First-principles data

ZrRu2 in P63/mmc, r2SCAN structure | r²SCAN | average Fermi velocity 2.53 ×10⁵ m/s
Rh2Si (102) surface in Pnma, No. 62, outer planes as cut: Rh/Rh/Rh/Rh at depths of 0.0/0.2/0.3/0.5 Å, axes: 5.5 × 3.9 × 7.4 Å | optB88-vdW//rev-vdW-DF2 (remark: not checked against measurements) | work function Φ 5.03 eV
extra H atom at an interstitial site near the amorphous HfO2/amorphous In2O3 interface, host a-HfO2, depth from interface 2: 0.5 Å, bonded neighbors: 1 O at q = +1, 2 In at q = -1 | HSE06 (remark: one site in one model; its depth differs with its charge; this method missed its lab check) | effective correlation energy U_eff at charge state 0 -3.99 eV
bare W(110), reaction IiPr → C9H15N2* + H* (by C-H scission; IiPr = 1,3-diisopropylimidazol-2-ylidene), 1.13 nm² cell, gas at 10 Pa | transition-state theory on rev-vdW-DF2//r2SCAN+rVV10 (remark: this method missed its lab check on sticking probabilities) | Arrhenius parameter Ea for the rate constant from the adsorbed state at 250 °C 0.38 eV | log10 of the rate constant from the adsorbed state in s⁻¹ at 250 °C 8.9 | log10(k_rev/s⁻¹) at 250 °C 4.7 | base-10 logarithm of the reactive sticking coefficient, 250 °C 0.0
BHN(CH3)2_ads on molybdenum (110) | rev-vdW-DF2 | nearest-neighbour B_ads–Mo_surf distance 2.15 angstrom | nearest-neighbour H_ads–Mo_surf distance 1.94 angstrom | nearest-neighbour N_ads–Mo_surf distance 2.36 angstrom | B–H bond distance in the adsorbate 1.30 angstrom | B–N bond distance in the adsorbate 1.47 angstrom | N–C bond distance in the adsorbate 1.48 angstrom
gaseous SnMe2(OH), name: hydroxodimethyltin | ωB97M-V//ωB97X-D3(BJ) | √⟨r²⟩ of the orbital emptied upon vertical ionization 1.9 angstrom
alpha-Al2O3 in R-3c, C on Al's site, charge +1, C relaxed off the site, no free-carrier scattering, 1e20 defects/cm³, averaged over directions | PBEsol (partly with r2SCAN force constants) + T-matrix and Boltzmann transport (remark: the same calculation in r2SCAN missed its lab check on dopants that give free carriers) | lattice thermal conductivity at 300 K with defect scattering from the mass difference only 35.7 W/mK
monoclinic HfO2 in P21/c, No. 14, oxygen–hydrogen defect pair (O_i–H_i), q = +1, 3-coordinate O site, point group C1 | r²SCAN | H-O bond distance at the defect site 0.975 angstrom | H···A distance (A = nearest acceptor faced by the defect H, here O) 1.88 angstrom | bond length r(O–O) in the defect center 1.490 angstrom | total magnetic moment (spin contribution) 0 Bohr magnetons
cubic BAs, interstitial chromium atom | DD-RSH-CAM (remark: a lower state may be missing; this method missed its lab check on levels) | zero-phonon transition energy for hole capture by the q = 0 defect 1.42 eV | lattice relaxation energy for hole capture by the 0 charge state 0.08 eV | free-to-bound emission peak (radiative hole capture, initial q = 0) 1.34 eV | luminescence band width at 300 K for capture of a hole by the defect with charge 0 0.15 eV
YAl3N4 in Cm, No. 8, ruthenium substituting for yttrium, alloy with ordered site occupancies | HSE06 (remark: a charge may not be stable; the carriers may be the host's own) | most positive thermodynamically stable charge state 3 e
an isolated pair of neutral Si and Mo atoms, lowest electronic state found, head-on collision, by centre-of-mass energy | scalar-relativistic Hartree-Fock (remark: not checked against measurements) | distance of closest approach at 1000 eV 0.521 angstrom | distance of closest approach at 3000 eV 0.3492 angstrom
amorphous In-Ga-Zn oxide (In:Ga:Zn = 2:1:2), O atom (bonded to 2 In, 1 Ga and 1 Zn; 3.56 Å from the defect) at an O vacancy (charge +2; the missing O was bonded to 2 In and 2 Zn; nearest metals In at 2.4 Å, Zn at 2.7 Å, In at 2.8 Å, Zn at 3.2 Å and In at 3.6 Å) | r²SCAN (remark: such values missed their lab check; a learned potential made the glass; includes a lasting rearrangement of the glass) | C_Q(¹⁷O) 1.73 MHz | asymmetry parameter of the nuclear quadrupole interaction 0.46
H-covered Si(001)-(2×1) with unrebonded SB step edges, apart from the reacting sites, reaction SiH2Cl2(g) → SiHCl2* + H* (dissociative adsorption) at two neighbouring atoms of a step's edge (bare Si and bare Si), in-plane supercell area 4.73 nm² | transition-state theory on HSE06-D3(BJ)//r2SCAN+rVV10 (remark: r2SCAN+rVV10 missed its lab check on barriers; a spin crossing wasn't calculated) | log10 of the gas-surface reaction rate in s⁻¹ per free site at a reactant gas pressure of 1 Torr and 400 °C 2.7 | log10 of the gas-surface reaction rate in s⁻¹ per free site at a reactant gas pressure of 1 Torr and 600 °C 2.5 | log10 of the gas-surface reaction rate in s⁻¹ per free site at a reactant gas pressure of 1 Torr and 800 °C 2.4 | log10 of the gas-surface reaction rate in s⁻¹ per free site at a reactant gas pressure of 1 Torr and 1000 °C 2.4 | log10 k_ads→TS (k in s⁻¹) at 400 °C 10.0 | log10 k_ads→TS (k in s⁻¹) at 600 °C 10.4
adsorbed RuO4 on a bare monoclinic ZrO2 (-111) surface, adsorbed without dissociation, 0.75/nm² | RPA+rSE@PBEsol//r2SCAN+rVV10 (remark: not checked against measurements) | adsorption energy, defined as E(adsorbate/surface) − E(surface) − E(free adsorbate) -1.59 eV
reaction Al(N(CH3)2)2(EtCp)* → Al(N(CH3)2)(EtCp)* + N(CH3)2* on Al-terminated RuAl(100) | optB88-vdW//rev-vdW-DF2 (remark: the same calculation in rev-vdW-DF2 missed its lab check) | activation energy from the adsorbed reactant 0.88 eV | transition-state energy relative to the gas-phase reactant -2.49 eV
amorphous InGaZnO4 generated with a cooling rate of 270 K/ps, O atom (bonded to 2 In and 1 Zn; 2.73 Å from the defect) at interstitial H (charge -1; as H on metal; nearest metals In at 1.8 Å, In at 2.8 Å, Zn at 3.1 Å, Ga at 3.1 Å and Zn at 3.3 Å) | HSE06 on r2SCAN geometries (remark: such values missed their lab check; a learned potential made the glass; usually not the lowest form at this charge) | C_Q(¹⁷O) 4.38 MHz
PtTe in R-3m, No. 166, r²SCAN geometry | r2SCAN with spin–orbit coupling + Boltzmann transport with a constant mean free path (remark: the same calculation in r2SCAN missed its lab check; without dispersion, so weakly bound layers or chains may lie too far apart) | apparent Hall density at T = 295 K based on the magnitude of the average RH 3.67 ×10²² cm⁻³ | Hall-effect mobility at 295 K per nm of carrier mean free path 1.32 cm²/(V s)
2H-MoTe2 (P63/mmc) with Nb on 12.5% of the Mo sites (1.6×10²¹ cm⁻³), bulk layered crystal, periodic array of neutral dopants, at the undoped r2SCAN+rVV10 lattice, no spin-orbit coupling | HSE06 on r2SCAN+rVV10 geometries (remark: not checked against measurements) | rigid-band EV − EF of the undoped host at the same hole density 0.238 eV | rigid-band DOS at EF of the host at the same p-type carrier concentration 1.8e+22 per eV per cm³
an isolated pair of neutral F and Rh atoms, lowest electronic state found, head-on collision, by centre-of-mass energy | scalar-relativistic Hartree-Fock (remark: not checked against measurements) | distance of closest approach at 1 eV 1.550 angstrom | distance of closest approach at 3 eV 1.475 angstrom | distance of closest approach at 10 eV 1.313 angstrom | distance of closest approach at 30 eV 1.113 angstrom | distance of closest approach at 100 eV 0.870 angstrom | distance of closest approach at 300 eV 0.661 angstrom
gas-phase ion-pair formation e⁻ + YCp → Y⁺ + Cp⁻ + e⁻ | PBE0-D3(BJ)//ωB97X-D3(BJ) (remark: not checked against measurements; a ground state's spin is unsure) | thermodynamic threshold energy at 0 K 8.48 eV
dissociative (e,2e) reaction of gas-phase TaHCl4 leading to neutral TaHCl3 and the Cl⁺ ion | r2SCAN-D4//ωB97X-D3(BJ) (remark: not checked against measurements) | thermodynamic threshold energy at 0 K 17.15 eV
In2O3 (Ia-3) with Hf on 6.25% of the In sites (1.9×10²¹ cm⁻³), periodic array of neutral dopants, site beside 6 O, at the undoped r2SCAN lattice, site symmetry 2, no spin-orbit coupling | HSE06 on r2SCAN geometries (remark: not checked against measurements; another form is close in energy, and other methods may prefer it) | doping-induced valence band edge shift (aligned at the host cores) -0.098 eV | unfolded spectral weight of the valence band maximum 90 % | Hf character of the VBM 0.2 % | doping-induced conduction band edge shift (aligned at the host cores) -0.086 eV | band-unfolding weight of the CBM state 98 % | CBM weight on Hf 1.6 %
decomposition of adsorbed CH2NC to adsorbed CH2 and adsorbed CN on Al/Co-terminated CoAl(110) | r2SCAN+rVV10//rev-vdW-DF2 (remark: the same calculation in rev-vdW-DF2 missed its lab check; the energy of spin polarization is rev-vdW-DF2's; the program warned about an electronic state; the barrier may be far too high, as the path may not begin at the reactant's lowest pose; the slab's lower magnetic state isn't used) | activation energy from the adsorbed reactant 0.57 eV
non-crystalline In–Ga–Zn oxide with [In]:[Ga]:[Zn] = 1:3:2, Ga atom (bonded to 4 O at 1.81 to 1.93 Å), quenched structure 3, no defects | r2SCAN with semicore states (remark: such values missed their lab check; a learned potential made the glass) | ⁷¹Ga quadrupolar coupling constant C_Q 22.2 MHz